Within r²SCAN + transition-state theory, O-vacancy defect in amorphous In2O3 (180-atom supercell, sample 5) (remark: a learned potential made the glass; not checked against measurements) is found to have an activation energy of the defect's diffusivity (charge +2, 100 to 400 °C) of 1.13 eV and a log10 of the diffusivity's Arrhenius prefactor in cm²/s (charge +2, 100 to 400 °C) of -1.2.
A surface N atom (bonded to H and Si, and to Hf of the adsorbate; 0.1 Å above the adsorbate-free surface's top heavy atom; one of 2 alike) beside the adsorbed product of the step N-H* + N-Hf(NMe2)3* → (N)2Hf(NMe2)2* + HNMe2 (earlier: Hf(NMe2)4 binds at N-H and loses NMe2 as HNMe2) on β-Si3N4(0001) (6.0 NH2/nm², 6.0 NH/nm²) (surface coverage 0.67 nm⁻²) was studied in r²SCAN+rVV10 (remark: the product may have lower forms), where its bond length N-H equals 1.01 Å, its bond length N-Si equals 1.71 Å and its bond length N-Hf (to the adsorbate) equals 2.10 Å.
Within PBE0-D3(BJ)//ωB97X-D3(BJ), dissociative electron attachment to gas-phase CoH(CO)4 yielding Co(CO)4⁻ + H (remark: not checked against measurements; the double hybrid and the other functionals disagree) is found to have a thermochemical threshold energy at 0 K of -0.10 eV.
zinc blende AlN co-doped with 16.7% Ca and 16.7% Hf on the cation sites (stress-free, Al32Ca8Hf8N48 SQS supercell, one configuration) was studied in GGA-PBEsol (remark: not checked against measurements), where its lattice constant a equals 4.600 Å.
Within PBEsol on HSE06 geometries, the Zn-Zn pair (Zn(Ga)–Zn(Ga)) in GaInO4Zn (P2/m) (Ga and Zn ordered in rows, charge +1, spin 3/2, about Cs symmetry, nucleus: O with 3 Zn at 2.00 to 2.01 Å, with the most spin) (remark: a mean over unlike nuclei or directions) is found to have an isotropic ¹⁷O hyperfine coupling a of -6.01 MHz, an axial ¹⁷O hyperfine coupling b (A∥ = a + 2b) of -11.5 MHz, a quadrupole coupling eQVzz/h of ¹⁷O of -1.32 MHz and a net spin on the atom (in its Voronoi cell) of 0.457 electrons.
a single Na interstitial in H-free a-SiOC containing 9% C (charge state +1, averaged over cells) was studied in r²SCAN (remark: the glass is a bond-switching model), where its Bader charge of Na (at the start of migration) equals 0.92 e, its net spin moment (at the start of migration) equals 0 μB, its distance from Na to its nearest atom (at the start of migration) equals 2.41 Å and its strain energy of the glass (at the start of migration) equals 0.30 eV.
Within rev-vdW-DF2, Mo(CH3NCH2)(N(CH3)2)3 adsorbed on Si-terminated Mo3Si(110) (remark: this method missed its lab check) is found to have a formation energy (against Mo(s), CH4(g), NH3(g) and H2(g)) of 6.23 eV.
Within harmonic transition-state theory on rev-vdW-DF2, the H-elimination step cyclo[C(CHC)CCHCHCH]* → cyclo[C(CHC)CCCHCH]* + H* on an Rh(211) slab (remark: this method missed its lab check on barriers) is found to have a log10 of the forward rate constant in s⁻¹ (200 °C) of 7.3, a log10 of the forward rate constant in s⁻¹ (300 °C) of 8.3, a log10 of the forward rate constant in s⁻¹ (400 °C) of 9.1 and a log10 of the backward rate constant in s⁻¹ (300 °C, per site at unit coverages) of 8.0.